Computed values

Calculations on CoSb₂ (P2₁/c) (temperature: 300) with Boltzmann equation in PET-MAD, on a structure that the potential relaxed and DFT didn't yield a direction-averaged lattice thermal conductivity at room temperature from the phonon BTE with a machine-learning interatomic potential of 12.83 W/m·K, a highest principal lattice thermal conductivity at room temperature from the Peierls–Boltzmann equation with a machine-learned force field of 15.78 W/m·K, a lowest principal lattice thermal conductivity (LTC) at room temperature from a phonon BTE calculation with a machine learning potential (MLP) of 8.38 W/m·K, a lattice thermal conductivity anisotropy ratio κ_max/κ_min at room temperature (BTE, machine-learned potential) of 1.88, an isotropic average of κl at room temperature in the absence of isotopic disorder (MLFF-based Boltzmann transport calculation) of 12.95 W/m·K and a MLIP-BTE average phonon linewidth normalized by frequency at room temperature of 0.62 %.
With Boltzmann equation in PET-MAD, on a structure that the potential relaxed and DFT didn't, we obtain for As₂Ga₂O₇Sr (Pnma) (temperature: 300) a direction-averaged lattice thermal conductivity at room temperature from the phonon BTE with a machine-learning interatomic potential of 1.34 W/m·K, a highest principal lattice thermal conductivity at room temperature from the Peierls–Boltzmann equation with a machine-learned force field of 1.48 W/m·K, a lowest principal lattice thermal conductivity (LTC) at room temperature from a phonon BTE calculation with a machine learning potential (MLP) of 1.22 W/m·K, a lattice thermal conductivity anisotropy ratio κ_max/κ_min at room temperature (BTE, machine-learned potential) of 1.21, an isotropic average of κl at room temperature in the absence of isotopic disorder (MLFF-based Boltzmann transport calculation) of 1.34 W/m·K and a MLIP-BTE average phonon linewidth normalized by frequency at room temperature of 2.81 %.
With Boltzmann equation in PET-MAD, on a structure that the potential relaxed and DFT didn't, we obtain for F₃LiMg (R3̄) (temperature: 300) a direction-averaged lattice thermal conductivity at room temperature from the phonon BTE with a machine-learning interatomic potential of 5.47 W/m·K, a highest principal lattice thermal conductivity at room temperature from the Peierls–Boltzmann equation with a machine-learned force field of 6.07 W/m·K, a lowest principal lattice thermal conductivity (LTC) at room temperature from a phonon BTE calculation with a machine learning potential (MLP) of 4.27 W/m·K, a lattice thermal conductivity anisotropy ratio κ_max/κ_min at room temperature (BTE, machine-learned potential) of 1.42, an isotropic average of κl at room temperature in the absence of isotopic disorder (MLFF-based Boltzmann transport calculation) of 5.51 W/m·K and a MLIP-BTE average phonon linewidth normalized by frequency at room temperature of 2.96 %.
With Boltzmann equation in PET-MAD, on a structure that the potential relaxed and DFT didn't, we obtain for ZnIn2SnP4 (I-42m) (temperature: 300, grain: 20) a direction-averaged lattice thermal conductivity at room temperature from the phonon BTE with a machine-learning interatomic potential of 37.79 W/m·K, a highest principal lattice thermal conductivity at room temperature from the Peierls–Boltzmann equation with a machine-learned force field of 37.86 W/m·K, a lowest principal lattice thermal conductivity (LTC) at room temperature from a phonon BTE calculation with a machine learning potential (MLP) of 37.75 W/m·K, a lattice thermal conductivity anisotropy ratio κ_max/κ_min at room temperature (BTE, machine-learned potential) of 1.00, an isotropic average of κl at room temperature in the absence of isotopic disorder (MLFF-based Boltzmann transport calculation) of 40.25 W/m·K and a MLIP-BTE average phonon linewidth normalized by frequency at room temperature of 0.35 %.
With Boltzmann equation in PET-MAD, on a structure that the potential relaxed and DFT didn't, we obtain for Ga₂O₃ (C2/m) (temperature: 300) a direction-averaged lattice thermal conductivity at room temperature from the phonon BTE with a machine-learning interatomic potential of 15.96 W/m·K, a highest principal lattice thermal conductivity at room temperature from the Peierls–Boltzmann equation with a machine-learned force field of 20.54 W/m·K, a lowest principal lattice thermal conductivity (LTC) at room temperature from a phonon BTE calculation with a machine learning potential (MLP) of 10.98 W/m·K, a lattice thermal conductivity anisotropy ratio κ_max/κ_min at room temperature (BTE, machine-learned potential) of 1.87, an isotropic average of κl at room temperature in the absence of isotopic disorder (MLFF-based Boltzmann transport calculation) of 16.12 W/m·K and a MLIP-BTE average phonon linewidth normalized by frequency at room temperature of 1.44 %. Measurements on Ga2O3 (β, C2/m) find a thermal conductivity of 0.2 W/(cm K), or 20 W/(m K).
With Boltzmann equation in PET-OMat, on a structure that the potential relaxed and DFT didn't, we obtain for Ce5Nb2O12 (C2/m) (temperature: 300) (remark: without scattering by electrons or spins) a direction-averaged lattice thermal conductivity at room temperature from the phonon BTE with a machine-learning interatomic potential of 3.81 W/m·K, a highest principal lattice thermal conductivity at room temperature from the Peierls–Boltzmann equation with a machine-learned force field of 4.23 W/m·K, a lowest principal lattice thermal conductivity (LTC) at room temperature from a phonon BTE calculation with a machine learning potential (MLP) of 3.41 W/m·K, a lattice thermal conductivity anisotropy ratio κ_max/κ_min at room temperature (BTE, machine-learned potential) of 1.24, an isotropic average of κl at room temperature in the absence of isotopic disorder (MLFF-based Boltzmann transport calculation) of 3.81 W/m·K and a lattice thermal conductivity κa at room temperature (Boltzmann transport, ML potential) of 3.77 W/m·K.
Calculations on Mg₂Na₂O₁₃Si₅ (C2/m) (temperature: 300) with Boltzmann equation in PET-MAD, on a structure that the potential relaxed and DFT didn't yield a direction-averaged lattice thermal conductivity at room temperature from the phonon BTE with a machine-learning interatomic potential of 1.73 W/m·K, a highest principal lattice thermal conductivity at room temperature from the Peierls–Boltzmann equation with a machine-learned force field of 1.94 W/m·K, a lowest principal lattice thermal conductivity (LTC) at room temperature from a phonon BTE calculation with a machine learning potential (MLP) of 1.32 W/m·K, a lattice thermal conductivity anisotropy ratio κ_max/κ_min at room temperature (BTE, machine-learned potential) of 1.47, an isotropic average of κl at room temperature in the absence of isotopic disorder (MLFF-based Boltzmann transport calculation) of 1.74 W/m·K and a MLIP-BTE average phonon linewidth normalized by frequency at room temperature of 4.10 %.
Calculations on TeZn (F4̄3m) (temperature: 300, grain: 20) with Boltzmann equation in PET-MAD, on a structure that the potential relaxed and DFT didn't yield a direction-averaged lattice thermal conductivity at room temperature from the phonon BTE with a machine-learning interatomic potential of 28.19 W/m·K, a highest principal lattice thermal conductivity at room temperature from the Peierls–Boltzmann equation with a machine-learned force field of 28.19 W/m·K, a lowest principal lattice thermal conductivity (LTC) at room temperature from a phonon BTE calculation with a machine learning potential (MLP) of 28.19 W/m·K, a lattice thermal conductivity anisotropy ratio κ_max/κ_min at room temperature (BTE, machine-learned potential) of 1.00, an isotropic average of κl at room temperature in the absence of isotopic disorder (MLFF-based Boltzmann transport calculation) of 29.56 W/m·K and a MLIP-BTE average phonon linewidth normalized by frequency at room temperature of 0.94 %. When TeZn (F-43m) is measured, the thermal conductivity is 18 W/(m K) (cubic, 300 K).